First-principles data

Crystal, Space group, System, Functional, Remark, Result
RbNaH2O2, Pm, "neutral F interstitial, under +1% of biaxial strain in the (001) plane (on the ordered crystal's own axes), 36-atom cell", r2SCAN, -, total spin moment per cell 1 μB; largest on-site spin moment 0.064 μB
orthorhombic Cs6Cl5Br, Cmmm, "Se dopant on a Cl site (Se_Cl) (site 2 of 3), 10% Se", MS2, -, total spin moment per cell 1 μB; largest on-site spin moment 0.500 μB
trigonal MgZn2O3, P3m1, "Ni dopant on a Zn site (Ni_Zn) (site 1 of 2), 12.5% Ni", LDA, -, total spin moment per cell 2.042 μB; largest on-site spin moment 1.475 μB
monoclinic ordered Ge0.5Si2.5N4, Pm, "In dopant on a Si site (In_Si) (site 1 of 5), 1 in 10", LDA, doubtful, total spin moment per cell 0.328 μB; largest on-site spin moment 0.093 μB
Bi2InSbS2Te4, -, "Zr dopant on a Bi site (Zr_Bi) (site 2 of 2) in a sheet, 1 in 4", r2SCAN, doubtful, total spin moment per cell 1 μB; largest on-site spin moment 0.229 μB
PbTiO3, Cmm2, "In substituting for Pb, under +1% of biaxial strain in the (110) plane, 25% In", PBE, -, total spin moment per cell 0.999 μB
zinc-blende BN, -, "Zn substituting for B, 12.5% Zn", mBJ, doubtful, total spin moment per cell 1 μB
hexagonal NaBeSb, P6_3/mmc, "Ga dopant on a Be site (Ga_Be), under -1.6% of biaxial strain in the (0001) plane, 1 in 8", PBEsol, doubtful, total spin moment per cell 0.276 μB; largest on-site spin moment 0.034 μB
trigonal InAl2Sb2As, P3m1, "neutral missing Sb atom (v_Sb) (next to 3 Al and 1 In), 24-atom cell", PBEsol, "doubtful: the moment doesn't fit the electron count, so bands are partly filled on this k-mesh", total spin moment per cell 0.670 μB; largest on-site spin moment 0.046 μB
InGaAl5As7, P1, "neutral As vacancy (site 3 of 7), 28-atom cell", PBEsol, doubtful, total spin moment per cell 0.000 μB; largest on-site spin moment 0.000 μB
GaAl3B2N6, Cm, "Pb substituting for Al (site 3 of 3), 1 in 9", PBEsol, -, total spin moment per cell 0.999 μB; largest on-site spin moment 0.195 μB
K2S, Fm-3m, "P substituting for S, 1 in 8", r2SCAN, -, total spin moment per cell 1.001 μB; largest on-site spin moment 0.346 μB
rhombohedral ordered Mg0.5Cd0.5SnO3, R3, "In dopant on a Sn site (In_Sn) (site 1 of 2), 1 in 8", r2SCAN, -, total spin moment per cell 1 μB; largest on-site spin moment 0.096 μB
orthorhombic zinc aluminum selenide (ZnAl2Se4), Ama2, "As dopant on a Se site (As_Se) (next to 3 Al), 12.5% As", PBEsol, "doubtful: the moment doesn't fit the electron count, so bands are partly filled on this k-mesh", total spin moment per cell 0.875 μB; largest on-site spin moment 0.617 μB
vacancy-ordered double perovskite rubidium hexachloroplatinate, Fm-3m, "Ba dopant on a Rb site (Ba_Rb), 1 in 8", PBE, doubtful, total spin moment per cell 0.000 μB; largest on-site spin moment 0.000 μB
monoclinic ordered GaP0.4As0.6, Cm, "neutral As-on-Ga antisite defect (As_Ga) (site 3 of 5), 30-atom cell", PBE, doubtful, total spin moment per cell 0.140 μB; largest on-site spin moment 0.015 μB